Sr2SnO4 (Cmce), (110) surface, 13.0 Å film; MACE-MPA-0 (machine-learned potential); surface energy γ: 1.08 J m⁻²
MnPdO4 (P-1), Cr substituting for Mn, 1 in 6; HSE06 (remark: doubtful: the cell isn't fully relaxed); calculated largest spacing between adjacent energy levels near the Fermi level: 1.135 eV; calculated E_gap (HOMO-LUMO): 1.135 eV; total spin moment ms of the cell: 1 Bohr magnetons; maximum local spin moment: 2.660 Bohr magnetons
CuTi2Te4 (I41/amd), Cr substituting for Cu, 1 in 4; PBEsol; electronic DOS in a window of about ±0.4 eV centered on the Fermi energy: 0.670 states/eV per atom; spin polarisation near the Fermi level: 39.71 %; total spin moment ms of the cell: 8.036 Bohr magnetons; maximum local spin moment: 3.570 Bohr magnetons
monoclinic Pd3AsSe (C2/m), (001) slab, film thickness 12.8 Å; r²SCAN; surface energy γ: 0.51 J m⁻²
orthorhombic TaNbMoP3 (Amm2); HSE06 (remark: doubtful: it includes the strain energy of another functional's geometry); E_f: -1.00 eV/atom
monoclinic MnBSi (P2_1/m); mBEEF; electronic DOS in a window of about ±0.2 eV centered on the Fermi energy: 0.153 states/eV per atom
monoclinic PdAu6In2 (C2/m), (010) slab, film thickness 8.2 Å; optB88-vdW; electron work function: 5.04 eV
LaRhGe2 (Cmcm), neutral Rh vacancy, 32-atom cell, from the pure elements; HSE06 (remark: doubtful: it includes the strain energy of another functional's geometry); energy of formation: 2.40 eV
ordered InTe0.25Se0.375S0.375, freestanding sheet; r²SCAN; cell length a: 4.060 Å; length of lattice vector b: 14.01 Å; vertical distance between the top and bottom atoms: 5.695 Å
hexagonal La3IrNi2Sn3 (P-62m), (10-10) slab, film thickness 12.8 Å; HSE06; electron work function: 2.65 eV
rhombohedral Ti2V3Ir (R-3m); PBEsol; incompressibility: 201 GPa
tetragonal TaPd5Zn4 (P4/mmm); PBEsol; electronic DOS in a window of about ±0.2 eV centered on the Fermi energy: 0.324 states/eV per atom; Voigt–Reuss–Hill shear modulus: 71.85 GPa; modulus of elasticity (Hill average): 189.9 GPa; elastic stiffness c11: 293.9 GPa; elastic stiffness c12: 96.67 GPa; elastic stiffness c13: 151.7 GPa